Within DFT (r2SCAN), La$_{2}$MnAgN (P4/mmm) is found to have a unscreened plasma energy of free electrons of 3.09 eV, a least unscreened plasma energy over polarisations of 2.89 eV, a lowest plasmon of 11.33 eV, a sunlight absorbed by an opaque piece of 48 %, a daylight through a 10 nm film of 36 % and a width of hyperbolic range of 0.00 eV.
ZrRuSn (P4/nmm) was studied in DFT (r2SCAN), where its unscreened plasma energy of free electrons equals 3.09 eV, its least unscreened plasma energy over polarisations equals 2.91 eV, its lowest plasmon equals 16.03 eV, its sunlight absorbed by an opaque piece equals 52 %, its daylight through a 10 nm film equals 21 % and its width of hyperbolic range equals 0.00 eV.
Y$_{6}$SbS$_{4}$ (Cmcm) was studied in DFT (r2SCAN), where its interband ε2 (3 eV) equals 5.0 and its interband ε2 (5 eV) equals 5.4.
C$_{5}$H$_{4}$N$_{2}$O$_{2}$ (Pnma) was studied in hybrid DFT (HSE06), where its theoretical band gap equals 3.94 eV.
Within DFT (r2SCAN), Sc$_{6}$PTe$_{5}$ (C2/m) is found to have a net moment of 0.07 μB per atom.
Within DFT (r2SCAN), Ba$_{2}$Au$_{3}$In (Fmmm) is found to have a volume of 29.8 Å³ per atom.
Mg$_{3}$Pd$_{2}$Ga$_{2}$ (R$\bar{3}$m) was studied in DFT (r2SCAN), where its interband ε2 (0.5 eV) equals 31, its interband ε2 (0.75 eV) equals 33, its interband ε2 (1 eV) equals 21, its interband ε2 (1.25 eV) equals 19, its interband ε2 (1.5 eV) equals 22 and its interband ε2 (2 eV) equals 16.
Tl$_{4}$ZrS$_{4}$ (P$\bar{1}$) was studied in r2SCAN+rVV10, where its nearest neighbours (Zr–S) equals 2.52 Å and its nearest neighbours (Tl–S) equals 2.84 Å.
LaPtGe (Imm2) was studied in DFT (r2SCAN), where its interband ε2 (0.5 eV) equals 22, its interband ε2 (0.75 eV) equals 30, its interband ε2 (1 eV) equals 22, its interband ε2 (1.25 eV) equals 25, its interband ε2 (1.5 eV) equals 20 and its interband ε2 (2 eV) equals 15.
Na$_{2}$Cu$_{2}$PoO$_{6}$ (C2/m) was studied in r2SCAN shifted to the HSE06 gap, where its refractive index at 589 nm (at 9° from c) equals 1.92, its refractive index at 589 nm (nearly perpendicular to the bc plane) equals 2.11 and its refractive index at 589 nm (along b) equals 2.46.
Within DFT (r2SCAN), Pt5Ag7 (Pm) is found to have a resistivity times mean free path along worst axis of 19.4 ×10⁻¹⁶ Ω m².
BaGa$_{4}$Sn$_{12}$ (Im$\bar{3}$) was studied in DFT (r2SCAN), where its energy of formation equals -0.03 eV per atom.
C16H17NO5 (P-1) was studied in hybrid DFT (HSE06), where its theoretical least direct gap equals 3.53 eV and its theoretical band gap with spin-orbit coupling equals 3.53 eV.
Within DFT (r2SCAN), CaMg2Au2In2 (R-3m) is found to have a states at Fermi level with spin-orbit coupling of 0.36 per eV per atom.
PtSc$_{6}$S$_{4}$ (Cmcm) was studied in DFT (r2SCAN), where its states at the Fermi level equals 0.45 per eV per atom.
Within DFT (r2SCAN), Yb$_{2}$SnNbO$_{6}$ (C2/m) is found to have an energy of formation of -2.74 eV per atom.